Q: What does r2SCAN+rVV10 give for a surface O atom (bonded to 2 Ga and Zn, and to In of the adsorbate; 0.5 Å below the adsorbate-free surface's top heavy atom) beside the adsorbed product of the step O-H* + In(acac)3 → O-In(acac)2* + Hacac on a-InGaZnO$_4$ (6.9 OH/nm²) (at a coverage of 0.86/nm²) (remark: one small patch, and a learned potential made the glass; the surface is metastable, as it has a lower form; the product may have lower forms)?
A: The min. O-Ga bond distance is 1.92 angstrom, the distance from O to its farthest bonded Ga neighbor is 2.13 angstrom, the bonded O–Zn distance is 1.93 angstrom and the d(O–In_ads) is 2.21 angstrom.